formula & symmetry & case & functional & remark & photon energy at which the absorption coefficient reaches 10 μm⁻¹ [eV] & optical reflectance for 589 nm light [%] & 589 nm refractive index & optical constant k at λ = 589 nm & 193 nm refractive index & optical constant k at λ = 193 nm \\
\hline
PbSnMgTe3 (lead tin magnesium telluride) & C2/c & 71% unlike-species pairs, C2 ordering & HSE06 hybrid DFT & doubtful: a label or description may not fit the structure that was computed & 1.492 & 54.23 & 5.276 & 2.593 & 1.583 & 1.890 \\
AlAsSiS & P3m1 & under biaxial strain of -1% in the (0001) plane & RS-DDH & - & 3.312 & 23.94 & 2.916 & 0.000 & 2.173 & 2.030 \\